DFT results

| crystal | case | method | shortest bond length Al-H [Å] | longest bond length Al-H [Å] | bond length Al-N [Å] | height above the adsorbate-free surface's top heavy atom [Å] |
|---|---|---|---|---|---|---|
| SiO2(101) (α-cristobalite, single SiOH: 4.9 nm⁻²) | Al atom (in a molecule with no bond to the surface; bonded to 3 H and N) of intact adsorbed AlH3(NMe3), coverage 0.61 per nm² | r2SCAN+rVV10 | 1.59 | 1.62 | 1.99 | 2.6 |